According to HSE06 hybrid DFT, Ga-site B complexed with a vacant Ga site in gallium mononitride (charge -2, spin 1/2, about C1 symmetry, nucleus: Ga with 4 N at 1.93 to 1.99 Å, 1.99 Å from the atom with the most spin) (remark: the isotropic part lacks core polarization) has an A_iso(⁶⁹Ga) of -101 MHz and an anisotropic part (A∥ − a_iso)/2 of the ⁶⁹Ga hyperfine interaction of -1.83 MHz.